formula & symmetry & theory & F$_{vib}$(50 K) [meV/atom] & F$_{vib}$(100 K) [meV/atom] & F$_{vib}$(200 K) [meV/atom] & F$_{vib}$(298 K) [meV/atom] & F$_{vib}$(600 K) [meV/atom] & F$_{vib}$(1000 K) [meV/atom] \\
\hline
rhombohedral V$_{3}$MoO$_{6}$ (vanadium molybdenum oxide) & R3, no. 146 & r2SCAN+U & 68 & 68 & 61 & 47 & -30 & -189 \\
rhombohedral Ca$_{4}$CoO$_{6}$ (calcium cobalt oxide) & R$\bar{3}$c, no. 167 & r2SCAN+U & 61 & 60 & 52 & 37 & -48 & -217 \\
Ba2OS & Pmn21 & r2SCAN+rVV10 & 27 & 22 & 0.0 & -34 & -179 & -432 \\
hexagonal FeH$_{2}$KO$_{6}$P$_{2}$ & P6$_{3}$mc, no. 186 & r2SCAN+U & 114 & 112 & 103 & 88 & 12 & -136 \\
rhombohedral InHf$_{3}$F$_{15}$ (indium hafnium fluoride) & R$\bar{3}$c, no. 167 & r2SCAN & 54 & 52 & 42 & 22 & -76 & -262 \\
rhombohedral CsTmS$_{2}$ (cesium thulium sulfide) & R$\bar{3}$m, no. 166 & r2SCAN+rVV10 & 28 & 23 & 0.0 & -33 & -178 & -430 \\
hexagonal AuRhO$_{2}$ (gold rhodium oxide) & P6$_{3}$/mmc, no. 194 & r2SCAN & 65 & 63 & 52 & 33 & -60 & -239 \\
C4H7ON & P-1 & r2SCAN+rVV10 & 236 & 234 & 230 & 222 & 182 & 96 \\
tetragonal YRh$_{2}$Ge$_{2}$ (yttrium rhodium germanide) & I4/mmm, no. 139 & r2SCAN & 31 & 28 & 10 & -19 & -151 & -385 \\
monoclinic Ba$_{6}$S$_{5}$Te & C2/m, no. 12 & r2SCAN+rVV10 & 22 & 16 & -10 & -47 & -206 & -476 \\
triclinic LiVCl$_{4}$ (lithium vanadium chloride) & P$\bar{1}$, no. 2 & r2SCAN+U+rVV10 & 39 & 36 & 21 & -4 & -123 & -340 \\
orthorhombic Ba(OH)$_{2}$·H$_{2}$O & Pmc2$_{1}$, no. 26 & r2SCAN+rVV10 & 176 & 175 & 166 & 151 & 79 & -60 \\
cubic RuTe$_{2}$ (ruthenium telluride) & Pa$\bar{3}$, no. 205 & r2SCAN & 30 & 27 & 9 & -19 & -151 & -385 \\
ilmenite-type MnO$_{3}$Zn & - & r2SCAN+U & 72 & 71 & 64 & 50 & -27 & -185 \\
cubic AgInCr$_{4}$Se$_{8}$ (silver indium chromium selenide) & F$\bar{4}$3m, no. 216 & r2SCAN & 31 & 27 & 8 & -22 & -156 & -394 \\
rhombohedral La$_{3}$YO$_{6}$ (lanthanum yttrium oxide) & R$\bar{3}$, no. 148 & r2SCAN & 50 & 48 & 36 & 15 & -88 & -283 \\
AuBe5-type ZrNi5 & F-43m & r2SCAN & 35 & 33 & 17 & -10 & -133 & -355 \\
M-EuO$_{4}$Ta & - & r2SCAN & 65 & 63 & 53 & 35 & -55 & -231 \\
rhombohedral Al$_{4}$As$_{4}$CdSe & R3m, no. 160 & r2SCAN & 39 & 36 & 19 & -7 & -130 & -351 \\
triclinic F$_{12}$NiSb$_{2}$ & P$\bar{1}$, no. 2 & r2SCAN+U+rVV10 & 58 & 56 & 44 & 24 & -75 & -263 \\
monoclinic Mg$_{2}$O$_{7}$PV & Cm, no. 8 & r2SCAN & 86 & 85 & 78 & 64 & -9 & -158 \\
orthorhombic AsBaF & Cmcm, no. 63 & r2SCAN+rVV10 & 27 & 22 & -1 & -35 & -182 & -436 \\
tetragonal GeTe$_{4}$Zn$_{2}$ & I$\bar{4}$2m, no. 121 & r2SCAN+rVV10 & 22 & 16 & -11 & -49 & -209 & -482 \\
orthorhombic O$_{4}$SbSc & Cmmm, no. 65 & r2SCAN & 73 & 72 & 66 & 53 & -23 & -178 \\